Calculated properties

an O vacancy near the interface of HfO2/SiO2 on Si0.75Ge0.25(001) strained to Si, 1.2 Å into the amorphous SiO2 from interface 1, the upper (001) face of Si0.75Ge0.25 against SiO2, total charge 0, reaction: Si-Si + H2O → Si-OH + H-Si by r²SCAN+rVV10 (remark: one path at one site in one model; may include a change elsewhere in the stack; not checked against measurements) => energy of the initial state relative to the neutral site alone and H2O in the gas -0.46 eV, energy of the transition state relative to the neutral site alone and H2O in the gas 0.16 eV, energy of the final state relative to the neutral site alone and H2O in the gas -2.37 eV
cluster of 4 Mg atoms on the bare GaN(10$\bar{1}$0) surface, most favorable adsorption geometry found, cluster unreacted with the surface by rev-vdW-DF2 (remark: the same calculation in r2SCAN+rVV10 missed its lab check) => energy per atom relative to the bulk metal -0.23 eV, binding energy per atom against free atoms (positive if bound) 1.60 eV, energy to split into adsorbed clusters of 2 and 2 atoms 0.36 eV
amorphous ternary oxide containing indium and zinc in a mole ratio of 5 to 1, O atom (bonded to 4 In; 2.73 Å from the defect) at an O vacancy holding one H (charge +1; as H on metal; the missing O was bonded to 3 In and 1 Zn; nearest metals In at 2.1 Å, In at 2.2 Å, In at 2.6 Å, Zn at 3.3 Å and In at 3.4 Å) by LAK on r²SCAN geometries (remark: such values missed their lab check; a learned potential made the glass) => quadrupole coupling C_Q of ¹⁷O 1.67 MHz
HfSiO$_{4}$ glass, reaction Hf-O + CH3OH → Hf-OCH3 + H-O of one molecule with one Hf-O bond, bond selected as typical, Hf–O distance 2.02 Å, first shell of 6 O for the attacked Hf and 3 Hf for the leaving O, Hf–O–Hf angles involving the bond 113°, 147° by PBE0-D3(BJ) on r²SCAN+rVV10 geometries (remark: barely checked against measurements; a learned potential made the glass; other bonds change too; probably about 0.2 eV too low, to judge by coupled cluster on molecules; the search is unsure in glasses with a metal; includes the molecule's move from another atom, where it may react more easily; the attacked bond doesn't fully break) => activation barrier (from the molecule's lowest state beside the bond) 0.78 eV